Simulation summary

With phonons at Γ and the response to a field (r2SCAN+rVV10), we obtain for LiHfZrIr2CuSn2 (R3m) (temperature: 600, bands: hse06, carriers: holes, doping: 19) a static permittivity, as AMSET was given it of 35.5 and a polar phonon's effective energy of 18 meV.